At the r2SCAN level, tetragonal NbAu2Zn3 intermetallic in P4/mmm, no. 123 shows a lattice parameter a of 2.874 angstrom, a lattice parameter c of 11.42 angstrom, a density of 12.02 g/cc, a ⟨d_NN⟩ of 2.774 angstrom and a smallest interatomic separation of 2.760 angstrom.

At the PBEsol level, cadmium on the calcium site (Cd_Ca) in hexagonal CaPd3Au2 intermetallic in P6/mmm, no. 191 (1 in 6) (remark: doubtful) shows an energy of substitution of 2.61 eV.

At the HSE06 level, LiSr2Fe2N3 in C2/c shows a DOS within ~0.4 eV of E_F of 0.005 states/eV per atom and a maximum local spin moment of 2.753 μ_B.

According to HSE06, tetragonal Cs2CaI4 (cesium calcium iodide) in I4/mmm, no. 139 has a calculated electronic band gap of 4.75 eV.